Calculated properties

We ran r2SCAN meta-GGA on a neutral Au antisite on the Ca site in AlAuCa in Pnma (supercell of 24 atoms) and found that its near-Fermi-level density of states (DOS, window half-width ≈ 0.4 eV) is 0.387 states/eV per atom.
We ran GGA-PBEsol on NSiTi₂ in P6₃/mmc and found that its near-Fermi-level density of states (DOS, window half-width ≈ 0.4 eV) is 0.425 states/eV per atom.